- hexagonal Zr4InC2P in P-6m2: r²SCAN colour CIELAB (L*) 73, colour CIELAB (a*) 1, colour CIELAB (b*) 3, colour CIELAB (C*) 3
- orthorhombic TaNbRhCu in Pmmm: r²SCAN colour CIELAB (L*) 85, colour CIELAB (a*) 0.00, colour CIELAB (b*) 14, colour CIELAB (C*) 14
- orthorhombic Pd2PtCu3 in Cmmm: r²SCAN colour CIELAB (L*) 81, colour CIELAB (a*) 2, colour CIELAB (b*) 3, colour CIELAB (C*) 4
- YAgAu2Ga2 in P-3m1: r²SCAN colour CIELAB (L*) 80, colour CIELAB (a*) 4, colour CIELAB (b*) 10, colour CIELAB (C*) 11
- Ni4RhPt5 in P4/mmm: r²SCAN colour CIELAB (L*) 87, colour CIELAB (a*) 1, colour CIELAB (b*) 3, colour CIELAB (C*) 3
- CaNi4Ag in F-43m: r²SCAN colour CIELAB (L*) 81, colour CIELAB (a*) -2, colour CIELAB (b*) 1, colour CIELAB (C*) 2
- tetragonal La2AsTe in P4/mmm: r²SCAN+rVV10 colour CIELAB (L*) 60, colour CIELAB (a*) -3, colour CIELAB (b*) -1, colour CIELAB (C*) 3
- tetragonal La2YCu2 in P4/mbm: r²SCAN colour CIELAB (L*) 80, colour CIELAB (a*) 0.00, colour CIELAB (b*) 7, colour CIELAB (C*) 7
- hexagonal Hf3NiAl3Si2 in P-62m: r²SCAN colour CIELAB (L*) 78, colour CIELAB (a*) 0.00, colour CIELAB (b*) 3, colour CIELAB (C*) 3
- CuBi in Pmma: r²SCAN+rVV10 colour CIELAB (L*) 80, colour CIELAB (a*) 2, colour CIELAB (b*) -1, colour CIELAB (C*) 2
- tetragonal RuRh8 in I4/mmm: r²SCAN colour CIELAB (L*) 93, colour CIELAB (a*) -1, colour CIELAB (b*) 3, colour CIELAB (C*) 3
- AcCuO3 in Pm-3m: r²SCAN colour CIELAB (L*) 70, colour CIELAB (a*) 5, colour CIELAB (b*) 8, colour CIELAB (C*) 10